DFT results

trigonal HfSn$_3$S$_2$Se$_6$ (P3m1, #156), +1.6% biaxial strain in the (0001) plane; SevenNet-l3i5+D3(BJ) (machine-learned potential); E$_{strain}$ 4.421 meV per atom; average in-plane normal stress (+ tensile, − compressive) 1.728 GPa
W4GeSi7 (Pm), +3.6% shear strain between [100] and [010]; PET-OMat-S (machine-learned potential); E$_{strain}$ 8.257 meV per atom; shear stress component 5.309 GPa